Simulation summary

PBEsol gives rhombohedral ScHfN2 (R-3m) a bulk elastic modulus of 245 GPa. LDA predicts that tetragonal MgCd2HgSe4 (I-42m) has an electron effective mass m* of 0.07 m₀. HSE06+D3(BJ) gives a neutral Hf-site vacancy (site 3 of 4) in trigonal Hf4VS9Te (P3m1) (supercell size: 45 atoms) a density of states N(E) averaged over approximately EF ± 0.4 eV of 0.070 states/eV per atom, a spin polarization ratio near the Fermi energy of 49.50 %, a net magnetic moment of the simulation cell (spin only) of 4.24 μ_B and a maximum site-projected spin moment of 1.713 μ_B. PBEsol predicts that orthorhombic BiInS3 (Pnma) has a Voigt–Reuss–Hill shear modulus of 16.85 GPa, a Hill-averaged Young's modulus of 44.41 GPa, a Poisson's ratio from the Hill-averaged bulk and shear moduli of 0.318, an aggregate compressional wave velocity VP of 3.267 km s⁻¹ and a polycrystalline transverse sound velocity of 1.688 km s⁻¹. PBEsol predicts that a neutral Co vacancy (site 7 of 7) in V3Co13 (Amm2) (32-atom cell) (remark: doubtful: the average over energy may be far from the value at the Fermi level itself, and can even change the other way) has a spin polarization ratio near the Fermi energy of -27.06 %. PBEsol predicts that hexagonal Ti4AuInC2 (P-6m2) has a lowest ω_opt(Γ) (< 0 if imaginary) of 51.14 cm^-1. r2SCAN predicts that tetragonal Fe13Ir3 (P4/mmm) has a density of states N(E) averaged over approximately EF ± 0.4 eV of 0.541 states/eV per atom, a spin polarization ratio near the Fermi energy of -33.22 %, a Voigt–Reuss–Hill shear modulus of 93.20 GPa, a Hill-averaged Young's modulus of 242.9 GPa, a c11 of 287.0 GPa and a c12 of 167.2 GPa. WC gives the (10-10) surface of Ta2Nb (P-3m1) (12.0 Å film) a density of states N(E) averaged over approximately EF ± 0.2 eV of 1.487 states/eV per atom.